Q: What does PET-OMAD-S (machine-learned potential) give for a P dopant on an As site (PAs) in a sheet of As1 Sn1 (1 in 18)?
A: The ΔE_sub is 0.1 eV.

Task: estimate the DFT-LDA result for a Ta dopant on a Zr site (TaZr) (site 2 of 3) in N7 Ti2 Zr5 (I4/mmm) (20% Ta).
Answer: near-Fermi-level density of states (DOS, window half-width ≈ 0.4 eV) 0.397 states/eV per atom